otherwise Cl-terminated Si(001)-(2×1), reaction CH3* + H* → CH4(g) (recombinative desorption) at the two atoms of one dimer (Si-CH3 and Si-H), calculated in a cell of 2.36 square nanometers by HSE06-D3(BJ)//r2SCAN+rVV10 (remark: its k-points omit Γ, so the gap may be too wide; the reference surface relaxed to a lower form) -> E_LUMO of the reacted slab vs. vacuum (any gas-phase product removed) -4.75 eV
(101) surface of α-cristobalite SiO2 with a single-silanol density of 4.9 nm⁻², etch step (*O)Si(OH)3 + HF(g) → *OH + SiF(OH)3(g) (HF breaking the last Si-O back bond; once the site has reacted with 2 H2O), computational cell spanning 1.63 nm² in the surface plane by HSE06-D3(BJ)//r2SCAN+rVV10 -> slab LUMO energy vs. vacuum after reaction, with any gas-phase product removed -1.34 eV
Ge(111), with one H on each top Ge atom, etch step (*Ge)SiH2F + H2O(g) → *GeH + SiH2F(OH)(g) (H2O breaking the last Si-Ge back bond), 1.25 nm² cell by HSE06-D3(BJ)//r2SCAN+rVV10 (remark: its k-points omit Γ, so the gap may be too wide) -> slab LUMO energy vs. vacuum after reaction, with any gas-phase product removed -3.05 eV